Na2LiRhH6 [P-3m1] | HSE06 | calculated widest gap in the density of states around EF: 3.977 eV | calculated ε(lowest unoccupied) − ε(highest occupied): 3.977 eV
SrAuAg [Pnma], Ba substituting for Sr, 1 in 8 | r2SCAN | density of electronic states g(E) within roughly 0.4 eV on either side of the Fermi level: 0.322 states/eV per atom
monoclinic InSc2N3 [C2/c, monoclinic], (0 1 0)-oriented surface, d_slab = 4.8 Å | CHGNet 0.3.0 (machine-learned potential) | surface energy γ: 1.18 J/m^2
tetragonal Pt12FeHf3 [P4/mmm, tetragonal], Ta replacing Hf (site 1 of 2), 1 out of 6 | MACE-MPA-0 (machine-learned potential) | energy of substitution: 1.94 eV
CaLaPdCu [Amm2] | r2SCAN | density of electronic states g(E) within roughly 0.4 eV on either side of the Fermi level: 0.648 states/eV per atom
KFeFCl2 [P4/mmm], O substituting for F, 1 in 6 | HSE06 (remark: doubtful) | calculated widest gap in the density of states around EF: 1.361 eV
orthorhombic PdRaO2 [Cmcm, orthorhombic], neutral vacancy on the Pd sublattice, calculated in a cell of 32 atoms | LDA (remark: doubtful: the moment doesn't fit the electron count, so bands are partly filled on this k-mesh) | net spin magnetic moment per cell: 1.24 Bohr magnetons | maximum spin magnetic moment on a single atom: 0.243 Bohr magnetons
tetragonal CrW8 [I4/mmm, tetragonal], (1 1 0)-oriented surface, d_slab = 13.2 Å | HISS | electron work function: 5.16 eV
cubic CoV3 [Pm-3n, cubic], Au replacing Co, 1 out of 8 | HSE06 | energy of substitution: 0.46 eV
NbPd6Zn [P4/mmm], neutral Nb vacancy, 32-atom cell | PBEsol+DMFT | maximum dynamically screened moment of a d shell in the paramagnetic state: 0.072 Bohr magnetons | maximum instantaneous local moment of a d shell: 1.747 Bohr magnetons
monoclinic Sc3SiTe2 [C2/m, monoclinic], Se replacing Te (site 2 of 3), 1 out of 12 | LDA (remark: doubtful: it includes the strain energy of another functional's geometry) | energy of substitution: -0.75 eV
tetragonal Al3PtFe2 [P4/mmm, tetragonal], (1 1 0)-oriented surface, d_slab = 8.2 Å | r2SCAN (remark: doubtful) | electron work function: 4.77 eV